Simulation summary

Within TASK, Mg on Ga's site near the interface of Si3N4 on the polar faces of GaN (0.9 Å into the GaN from interface 1, the Ga face, (0001), of GaN against Si3N4) (remark: one site in one model; the same calculation in HSE06 missed its lab check) is found to have a (0/-1) charge transition level above the VBM of GaN of 0.44 eV.

Within HSE06 hybrid DFT, a Ga dangling bond with three N back-bonds and added OH near the SiO2 interface on the polar faces of GaN (0.7 Å into the GaN from its (0001) gallium-face interface with SiO2 (interface 1)) (remark: one site in one model; one charge is only metastable; a lower structure may be missing; the passivant also bonds to other atoms; its depth differs with its charge; this method missed its lab check) is found to have a (+1/0) charge transition level above the VBM of GaN of -0.54 eV.

carbon on the nitrogen site near the Al2O3/GaN(0001) interface (1.5 Å into the GaN from its (0001) gallium-face interface with Al2O3 (interface 1)) was studied in r2SCAN meta-GGA (remark: one site in one model; includes a wider rearrangement of the stack; its depth differs with its charge; the same calculation in HSE06 missed its lab check), where its (+3/0) charge transition level above the VBM of GaN equals 0.11 eV and its (+3/-1) charge transition level above the VBM of GaN equals 0.18 eV.